First-principles data

low quartz (silica), (0001) slab, 7.3 Å thick layer; PBEsol+D3(BJ); electron affinity (EA) 4.68 eV [experiment: SiO2 (phase not stated): electron affinity 0.9 eV]
C2HfTi (110) in P4/mmm, 4.5 Å thick layer; GGA-PBE; work function Φ 3.45 eV
Al12As9P2Sb in Pm, neutral As monovacancy (site 1 of 6), periodic cell with 24 atoms; LAK; maximum local spin moment 0.104 μ_B
B2AsSb in P3m1, (11-20) surface, 7.1 Å film; LAK (remark: doubtful: it includes the strain energy of another functional's geometry); surface energy σ 0.99 J m⁻²
tetragonal cesium superoxide, Cs-site Rb, on 1 of 8 sublattice sites; GGA-PBEsol (remark: doubtful); near-Fermi-level density of states (DOS, window half-width ≈ 0.4 eV) 1.273 states/eV per atom
niobium disilicide in P3_212, neutral H in an interstitial position, niobium-rich, 27 atoms/cell; TPSS (remark: doubtful: it includes the strain energy of another functional's geometry); formation energy 0.77 eV
MgZnO2 in P3m1, (11-20) surface, 4.9 Å film; GGA-PBEsol; ionization energy 5.71 eV
hexagonal Li3P in P63/mmc, Sn substituting for P, under +2% of biaxial strain in the (0001) plane, 1 in 18; GGA-PBEsol; lattice parameter a 4.314 Å; lattice parameter c 7.562 Å; average nearest-neighbor distance at the 11-coordinate dopant site 2.776 Å; volume change per atom 0.881 %
dolomite-type B2BaO6Ti, Ti-site Sb, on 1 of 4 sublattice sites; optB88-vdW; computed width of the largest electronic gap close to E_F 1.937 eV; computed gap between the highest occupied and lowest unoccupied levels 0.028 eV
Ge3Si2Sn in I-4m2; GGA-PBEsol; computed gap between the highest occupied and lowest unoccupied levels 0.168 eV
CoFe2O3 (001) in I4/mmm, 6.3 Å thick layer; GGA-PBEsol; average nearest-neighbor distance 2.059 Å; distance between the top and bottom atomic planes of the slab 4.332 Å; separation of the closest pair of atoms 1.995 Å
Ni2PI in Cm, (010) surface, 7.4 Å film; LDA (remark: doubtful: it includes the strain energy of another functional's geometry); surface energy σ 0.68 J m⁻²
Se4SnTi in P-3m1, neutral Sn monovacancy, periodic cell with 24 atoms; rSCAN; near-Fermi-level density of states (DOS, window half-width ≈ 0.4 eV) 0.521 states/eV per atom
CoCs2F6Li in R-3m; GGA-PBEsol; maximum local spin moment 2.972 μ_B
MoS10Ta4 in Cm; LDA; near-Fermi-level density of states (DOS, window half-width ≈ 0.4 eV) 0.486 states/eV per atom
CCr8N3 in C222; MACE-MPA-0 (machine-learned potential); Hill-averaged shear modulus G_H 86.91 GPa; E_Hill 230.1 GPa; highest zone-center phonon frequency of the computed cell 603.4 cm⁻¹; Poisson's ratio (Hill) 0.324; isotropic aggregate V_P 7.005 km/s; polycrystalline shear wave velocity 3.578 km/s
Si3Sn (100) in Pmn2_1, 10.1 Å film with H-terminated surfaces; WC; ionization energy 4.59 eV
Al3GaO6 in Cm, Ga-site Zn, on 1 of 4 sublattice sites; SevenNet-l3i5 (machine-learned potential); substitutional energy 2.77 eV
HfO2 in P42/nmc, (100) surface, 5.4 Å film; r²SCAN; ionization energy 4.98 eV
PbSnSeTe in R3m, (11-20) surface, 4.4 Å film; HSE06@PBE; electron affinity (EA) 3.34 eV
CGa2S in P3m1, Ga-site Cd (3-fold site), (0001) biaxial strain ε_∥ = +2% (ordered-cell indexing), 5.56% Cd; GGA-PBE; lattice parameter a 3.607 Å; lattice parameter c 6.236 Å; average nearest-neighbor distance at the 3-coordinate dopant site 2.289 Å; volume change per atom 0.758 %
thortveitite-type manganese pyrophosphate; GGA-PBE; computed E_g 1.91 eV
O4PbSn3 in I4mm; r2SCAN+rVV10; atomic volume 17.9 A^3/atom
diamond cubic silicon; GGA-PBEsol; lattice parameter a 5.436 Å; mass per unit volume 2.323 g/cm³; average nearest-neighbor distance 2.354 Å; average bond length from Si to its 4 closest atoms 2.354 Å [experiment: a = 5.428 Å (diamond, 298 K), density 2.34 g/cm³ (diamond cubic, 293 K)]